Formula, Symmetry, System, Method, Directionally averaged hole effective mass (harmonic mean) [mₑ]
C₁₂H₁₀P₂Te₂, "P1, no. 1", at 2 GPa, r2SCAN+D3(BJ), 0.917
Se₂Te₄W₃, "P3m1, no. 156", -0.8% uniaxial strain along [1-100], SCAN, 0.610